First-principles data

Calculations on tetragonal Co2Sr3O5Cl2 (I4/mmm) (uniaxial [110] strain of +0.75%) with PBE+D3(BJ) yield a mean transverse strain ε_trans of -0.229 %. With DFT (PBE), we obtain for hexagonal ordered W0.5Mo0.5Ru3 (P-6m2) (uniaxial [1-100] strain of -2.25%) a mean transverse strain ε_trans of 0.603 %. With DFT (PBEsol), we obtain for Mn3ZnF8 (P-42m) (+2.4% uniaxial strain along [001]) a mean transverse strain ε_trans of -0.728 %. Calculations on NiAs-type molybdenum mononitride (P6_3/mmc) (uniaxial [0001] strain of +0.75%) with DFT (PBEsol) yield a mean transverse strain ε_trans of -0.209 %. Calculations on α-disodium disulfide (uniaxial [11-20] strain of +1%) with DFT (PBEsol) yield a mean transverse strain ε_trans of -0.246 %. Calculations on tetragonal ordered Ge0.5Si0.5O2 (I4_1md) (uniaxial [001] strain of +2.25%) with DFT (PBEsol) yield a mean transverse strain ε_trans of -0.730 %. With DFT (PBE), we obtain for tetragonal Ni6FeMn (P4/mmm) (uniaxial [001] strain of +0.8%) a mean transverse strain ε_trans of -0.279 %. Calculations on trigonal AlGa2N2As (P3m1) (uniaxial [11-20] strain of +1.2%) with DFT (PBEsol) yield a mean transverse strain ε_trans of -0.278 %.